Computed values

At the hybrid DFT (HSE06) level, stannite-type Cu2CdSiTe4 shows a theoretical minimum direct band gap of 1.32 eV.
According to hybrid DFT (HSE06), SrSi7P10 (P1, triclinic) has a theoretical minimum direct band gap of 1.48 eV and a theoretical band-gap energy (incl. SOC) of 1.36 eV.
At the hybrid DFT (HSE06) level, Li4Ba2CaSi2N6 (C2/m, monoclinic) shows a theoretical minimum direct band gap of 2.95 eV and a theoretical band-gap energy (incl. SOC) of 2.95 eV.
According to hybrid DFT (HSE06), Sr5Bi2Te2 (Cmce, orthorhombic) has a theoretical minimum direct band gap of 1.36 eV and a theoretical band-gap energy (incl. SOC) of 1.06 eV.